Calculated properties

| Crystal | Space group | System | Theory | Result |
|---|---|---|---|---|
| HgNi | Pm-3m | -1.5% biaxial strain in the (001) plane | PET-MAD-S 1.6 (machine-learned potential) | E_strain 0.389 meV atom⁻¹; average in-plane stress (σxx + σyy)/2 (tensile > 0) -0.232 GPa |
| Mg₂NbCu₃ | P4/mmm | - | MACE-MPA-0 (machine-learned potential) | atomic volume 15 Å³ per atom |